Simulation summary

| compound | space group | system | theory | surface energy per unit area [J/m2] |
|---|---|---|---|---|
| NiCu2 | C2/m | (100) surface, 11.4 Å film | SevenNet-l3i5 (machine-learned potential) | 2.00 |